We ran r2SCAN+rVV10 on ScCa2O3 in #71 and found that its work of adhesion to Mg(0001) by r2SCAN+rVV10 is 1.30 J/m², its energy of the interface with Mg(0001) by r2SCAN+rVV10 is 0.23 J/m² and its wetting ratio with Mg(0001) by r2SCAN+rVV10 is 0.92.

When AlNi2Er2 in #71 (partner: Mg(0001), face: (1 0 0)) is calculated with r2SCAN+rVV10, the work of adhesion to Mg(0001) by r2SCAN+rVV10 is 1.93 J/m², the wetting ratio with Mg(0001) by r2SCAN+rVV10 is 1.366 and the energy of the interface with Mg(0001) by r2SCAN+rVV10 is 0.55 J/m².

When zincblende MgS (partner: Mg(0001)) is calculated with r2SCAN+rVV10, the work of adhesion to Mg(0001) by r2SCAN+rVV10 is 0.58 J/m², the wetting ratio with Mg(0001) by r2SCAN+rVV10 is 0.412 and the energy of the interface with Mg(0001) by r2SCAN+rVV10 is 0.90 J/m².

We ran r2SCAN+rVV10 on V5C2 in #15 and found that its work of adhesion to Mg(0001) by r2SCAN+rVV10 is 2.72 J/m² and its wetting ratio with Mg(0001) by r2SCAN+rVV10 is 1.921.

We ran r2SCAN+rVV10 on CuLaSb2 in #129 (partner: Mg(0001), face: (0 0 1)) and found that its work of adhesion to Mg(0001) by r2SCAN+rVV10 is 1.32 J/m² and its wetting ratio with Mg(0001) by r2SCAN+rVV10 is 0.932.

When In3Rh2Lu3 in #189 is calculated with r2SCAN+rVV10, the work of adhesion to Mg(0001) by r2SCAN+rVV10 is 1.97 J/m² and the wetting ratio with Mg(0001) by r2SCAN+rVV10 is 1.39.

When Cu5La4Sb8 in #99 is calculated with r2SCAN+rVV10, the work of adhesion to Mg(0001) by r2SCAN+rVV10 is 1.02 J/m² and the wetting ratio with Mg(0001) by r2SCAN+rVV10 is 0.723.

We ran r2SCAN+rVV10 on InGa4As4P in R3m (partner: Mg(0001), face: (1 1 0)) and found that its work of adhesion to Mg(0001) by r2SCAN+rVV10 is 1.04 J/m², its wetting ratio with Mg(0001) by r2SCAN+rVV10 is 0.73 and its energy of the interface with Mg(0001) by r2SCAN+rVV10 is 0.50 J/m².

When Ni8SiP2 in #71 (partner: Mg(0001), face: (0 0 1)) is calculated with r2SCAN+rVV10, the work of adhesion to Mg(0001) by r2SCAN+rVV10 is 2.40 J/m².